Computed values

When CaBeO2 (I-42d) is calculated with DFT (r2SCAN), the crystal density is 3.33 g/cc, the ΔE vs. competing phases is 187 meV atom⁻¹ and the crystal binding energy relative to isolated atoms is 5.80 eV/atom.
We ran DFT (PBEsol) on trigonal Al2C2Hf3Nb (P3m1) and found that its crystal density is 9.34 g/cc, its ΔE vs. competing phases is 25 meV atom⁻¹ and its Fermi-level density of states is 0.31 per eV per atom.
We ran DFT (r2SCAN) on orthorhombic Ge3La3Zn (Imm2) and found that its crystal density is 6.50 g/cc, its ΔE vs. competing phases is 36 meV atom⁻¹, its crystal binding energy relative to isolated atoms is 4.40 eV/atom and its Fermi-level density of states is 0.44 per eV per atom.
When cubic K2O3Sn2 is calculated with r²SCAN+rVV10, the crystal density is 4.26 g/cc, the ΔE vs. competing phases is -50 meV atom⁻¹ and the crystal binding energy relative to isolated atoms is 4.11 eV/atom. When K2O3Sn2 (rhombohedral, R-3m) is measured, the density is 3.98 g/cm³.
When trigonal Sb2Sc3Se (P-3m1) is calculated with DFT (r2SCAN), the crystal density is 5.34 g/cc, the ΔE vs. competing phases is 25 meV atom⁻¹, the crystal binding energy relative to isolated atoms is 4.62 eV/atom and the Fermi-level density of states is 0.33 per eV per atom.
When hexagonal Sb3Sc10Tl3 (P-62m) is calculated with DFT (r2SCAN), the crystal density is 6.33 g/cc, the ΔE vs. competing phases is -14 meV atom⁻¹, the crystal binding energy relative to isolated atoms is 4.08 eV/atom and the Fermi-level density of states is 0.45 per eV per atom.
When orthorhombic CoFe14Si (Cmmm) is calculated with DFT (r2SCAN), the crystal density is 7.78 g/cc, the ΔE vs. competing phases is 14 meV atom⁻¹, the crystal binding energy relative to isolated atoms is 4.76 eV/atom and the Fermi-level density of states is 0.52 per eV per atom.
We ran DFT (r2SCAN) on NaNbO3 (R3c) and found that its crystal density is 4.55 g/cc, its ΔE vs. competing phases is -51 meV atom⁻¹ and its crystal binding energy relative to isolated atoms is 5.95 eV/atom. In experiments on NaNbO3 (natroniobite), the density is 4.4 g/cm³ (natural mineral).